{"compound": "monoclinic Bi3SbSeTe5", "space_group": "Pm", "system": "-0.5% biaxial strain in the (001) plane", "method": "MACE-MPA-0+D3(BJ) (machine-learned potential)", "strain energy [meV atom⁻¹]": 0.276, "average of the two in-plane principal stresses (tension taken as positive) [GPa]": -0.275}
{"compound": "tetragonal Rb2SnH5F", "space_group": "I4mm", "method": "AM05", "remark": "without LO-TO splitting", "ω_max(Γ) [1/cm]": 1567}
{"compound": "Ga2S3", "space_group": "Cm", "system": "+0.8% uniaxial strain along [001]", "experiment": "unstrained Ga2S3 (α): density = 3.65 g/cm³", "method": "r2SCAN", "cell length b [Å]": 3.674, "unit-cell edge length c [Å]": 9.047, "crystallographic density Dx [g/cm3]": 3.237, "average nearest-neighbour interatomic distance [Å]": 2.240, "shortest bond length from Ga to its first coordination sphere [Å]": 2.185, "d_max from Ga to its first coordination shell [Å]": 2.376}
{"compound": "tetragonal Pd7In", "space_group": "I4/mmm", "system": "-3% uniaxial strain along [001]", "method": "r2SCAN", "calculated band gap [eV]": 0.00}
{"compound": "PtS2Cl6", "space_group": "P-1", "system": "at 2 GPa", "method": "r²SCAN+D3(BJ)", "effective mass of electrons [m₀]": 0.72}
{"compound": "MgZn5Se4Te2", "space_group": "P31m", "method": "SevenNet-l3i5 (machine-learned potential)", "elastic constant C44 [GPa]": 14.94, "ν (Hill average)": 0.338, "longitudinal sound speed in the polycrystalline material [km s⁻¹]": 3.890, "speed of sound (shear waves, polycrystal) [km s⁻¹]": 1.922, "elastic-constant Debye temperature TD [K]": 216.2}
{"compound": "tetragonal Ni12InSi3", "space_group": "P4/mmm", "method": "BEEF-vdW", "heat of formation [eV/atom]": -0.33}
{"compound": "CaMn2P2", "space_group": "I4/mmm", "system": "spins alternating (110) planes", "method": "HSE06", "calculated band gap [eV]": 0.00}
{"compound": "hexagonal BiF3", "space_group": "P63/mmc", "method": "TASK", "direction-averaged hole mass mh (harmonic mean) [m₀]": 1.679}
{"compound": "MgLi2SiS4", "space_group": "Aem2", "method": "HSE06", "calculated band gap [eV]": 0.86}
{"compound": "Ag2TiCl6", "space_group": "R-3", "system": "on the lattice of Ag2ZrCl6", "method": "PBEsol+DMFT", "largest lasting magnetic moment of any d shell in the paramagnetic regime [μB]": 0.025, "maximum instantaneous local moment of a d shell [μB]": 1.290}
{"compound": "tetragonal RhPd4Zn5", "space_group": "P4/mmm", "system": "+3% uniaxial strain along [001]", "method": "HSE06", "calculated band gap [eV]": 0.00}
{"compound": "tetragonal ZnSe", "space_group": "P42/mnm", "system": "-1.5% biaxial strain in the (100) plane", "experiment": "unstrained ZnSe (F-43m): hole mass = 0.6 m_e (density-of-states)", "method": "PBEsol", "direction-averaged hole mass mh (harmonic mean) [m₀]": 0.296, "strain energy [meV atom⁻¹]": 1.819, "average of the two in-plane principal stresses (tension taken as positive) [GPa]": -0.787}
{"compound": "orthorhombic Cu7PtIn", "space_group": "Imm2", "method": "r2SCAN", "crystallographic density Dx [g/cm3]": 10.71, "average nearest-neighbour interatomic distance [Å]": 2.549, "unit-cell edge length a [Å]": 3.743, "cell length b [Å]": 7.902, "unit-cell edge length c [Å]": 7.912, "avg. NN distance at the Pt site (12 neighbors) [Å]": 2.644}
{"compound": "monoclinic Ti2CoAl4", "space_group": "Cm", "method": "PET-OMat-S (machine-learned potential)", "incompressibility [GPa]": 110}
{"compound": "trigonal MgHg5Te6", "space_group": "P3m1", "method": "SevenNet-l3i5 (machine-learned potential)", "heat of formation [eV/atom]": -0.28}